low-density non-crystalline InGaZnO4 (mass density 5.24 g/cm³), In atom (neighbours O at 2.05, 2.14 and 2.16 Å; H at 1.91 Å; nearest metal Zn at 2.81 Å; 1.48 Å from the defect) at an O vacancy holding one H (charge 0; as H on metal; the missing O was bonded to 1 In, 1 Ga and 1 Zn; nearest metals In at 1.5 Å, Ga at 1.8 Å, Zn at 2.2 Å, Zn at 3.4 Å and Zn at 3.5 Å)
functional: HSE06 on r²SCAN geometries
remark: not checked against measurements; a learned potential made the glass; this method's Ga and In couplings were 30 to 70% too small in two measured radicals; the isotropic part lacks core polarization; this form is never the stable one in HSE06
isotropic ¹¹⁵In hyperfine coupling: 813 MHz
principal ¹¹⁵In hyperfine value (smallest in size): 749 MHz
principal ¹¹⁵In hyperfine value (middle in size): 763 MHz
principal ¹¹⁵In hyperfine value (largest in size): 928 MHz

scandium and phosphorus co-doped Hf0.5Zr0.5O2, antipolar orthorhombic phase (Pbca), at 6.25% and 6.25% of cation sites, respectively, stress-free, one quasi-random Hf14Zr14Sc2P2O64 cell
functional: DFT-LDA
remark: not checked against measurements
shortest edge of the pseudocubic cell: 4.984 Å
middle edge of the pseudocubic cell: 5.032 Å
longest edge of the pseudocubic cell: 5.159 Å

Co/Si-terminated CoSi2(110) with adsorbed CH2C(C)NH2
functional: rev-vdW-DF2
remark: this method missed its lab check
formation energy (against CH4(g), NH3(g) and H2(g)): 3.42 eV

solid Bi(C7H14NS2)3 (C7H14NS2 has SMILES CCCCN(CC)C(=S)[S-]), molecular crystal, space group P-1, 2 formula units per primitive cell
functional: rev-vdW-DF2
remark: this method missed its lab check on differences between like compounds; melting and decomposition are ignored; this method overstates metal-organics' vapor pressures, on average over tenfold; a very soft mode may overstate the entropy and pressure; this functional's sublimation energies depend on the pseudopotentials
log10 of the vapor pressure in Pa (25 °C): -22.5
log10 of the vapor pressure in Pa (350 °C): 0.8
log10 of the vapor pressure in Pa (400 °C): 2.4
log10 of the vapor pressure in Pa (450 °C): 3.7
sublimation temperature at a vapor pressure of 1 Torr: 665 K